At the r2SCAN, of the electrons alone, at long wavelengths level, NNdO₂Ti (space group P2₁2₁2₁, no. 19) shows an index of refraction of 2.671 and a double refraction of 0.318. According to HSE, titanium nitride fluoride (space group P4/nmm, no. 129) has a calculated minimum vertical gap between the valence and conduction bands of 2.24 eV. At the r²SCAN level, Li2TaNbO6 (space group R3) shows an enthalpy of formation of -2.8 eV per atom. According to DD-r2SCANH with spin-orbit coupling, AlLiS₄Sn (space group I4̄, no. 82) has a calculated bandgap of 4.4 eV. At the r2SCAN+rVV10 level, Cl₄NbO₂W (space group Cm, no. 8) shows a magnetization M of 0.0 Bohr magnetons per atom. At the r²SCAN level, MoO₁₃V₄ (space group Pmm2, no. 25) shows an enthalpy of formation of -2.4 eV per atom. At the derived from perturbation theory for the dielectric response (r2SCAN) level, Au4P2S6 (space group C2/m) shows an in-plane birefringence of 0.350. According to r²SCAN, BeMgSe₂ (space group I4̄2d, no. 122) has a calculated bandgap of 3.3 eV. At the r²SCAN level, NiYZn (space group P6̄2m, no. 189) shows an integrated solar absorptance A_sol of an optically flat surface of 36 %, a quasi-static Q_LSPR (−ε_1/ε_2) at 633 nm of 0.28, a reflectivity at 633 nm of 57 %, a visible light transmittance of a film 10 nm thick of 26 %, a reflectance difference between polarizations at 633 nm of 3 points and a mean interband contribution to Im ε between 800 and 2500 nm of 42.8. According to HSE, MoO₆PbSr₂ (space group C2/m, no. 12) has a calculated bandgap of 2.0 eV. At the r²SCAN level, Tl3VO4 (space group P63) shows an enthalpy of formation of -1.7 eV per atom. According to r²SCAN, B₄N₄P₄Se₃ (space group Cm, no. 8) has an enthalpy of formation of -0.8 eV per atom. According to anisotropic Eliashberg theory in PBEsol, AgAuBa (space group P6̄m2, no. 187) has a T_c obtained by solving the anisotropic Eliashberg equations of 0.0 K. According to HSE, Cl₄O₃Ta₂ (space group Pnma, no. 62) has a calculated bandgap of 4.1 eV. At the GGA-PBEsol level, Ce₆GaLu (space group Fm3̄m, no. 225) shows an enthalpy of formation of 0.0 eV per atom. According to GGA-PBEsol, Hf4ZnP (space group I422) has a ratio of the resistivity along the least conductive direction to that along the most conductive of 1.70, a smallest principal value of the phonon-limited resistivity tensor at 300 K of 38.40 μΩ-cm, a square-wire resistivity ρ (w = 8 nm, T = 300 K) of 47.6 μΩ-cm, an electron mean free time in the Drude model at 300 K of 8.4 fs, a Drude plasma frequency ω_p from PBEsol of 3.31 eV and a phonon contribution to the electrical resistivity at 77 K (Ziman formula) of 9.37 μΩ-cm. According to r2SCAN+rVV10, Bi₁₀In₁₃K₄ (space group I4̄3m, no. 217) has a calculated density of 6.35 g/cc, a decomposition energy (negative if stable) of 14 meV per atom, a cohesive energy (E_coh) of 2.53 eV per atom and a density of states at the Fermi energy of 0.23 per eV per atom. At the r²SCAN level, GeSiW (space group I4mm, no. 107) shows an enthalpy of formation of -0.1 eV per atom. At the GGA-PBEsol level, CGa₂Pd₆ (space group Fm3̄m, no. 225) shows a magnetization M of 0.0 Bohr magnetons per atom. According to r²SCAN, NaTiO(BO3) (space group Pnma) has a calculated density of 3.16 g/cc, a decomposition energy (negative if stable) of 42 meV per atom and a cohesive energy (E_coh) of 6.12 eV per atom. According to r²SCAN, AlBe₂Ti₂ (space group Fdd2, no. 43) has a volume of 13 Å^3/atom. According to r²SCAN, kieserite-type MgSeO₄·H₂O (remark: with a line 86% as strong at 849 cm⁻¹) has a wavenumber of the most intense Raman band in the 700–1400 cm⁻¹ region of 901 cm^-1. At the r²SCAN level, AcNiSi₃ (space group I4mm, no. 107) shows a calculated density of 6.84 g/cc, a decomposition energy (negative if stable) of -9 meV per atom, a cohesive energy (E_coh) of 5.02 eV per atom and a density of states at the Fermi energy of 0.22 per eV per atom. According to r2SCAN+rVV10, BaO₃Sb (space group Fm3̄m, no. 225) has a calculated density of 6.74 g/cc, a decomposition energy (negative if stable) of 39 meV per atom and a cohesive energy (E_coh) of 4.99 eV per atom.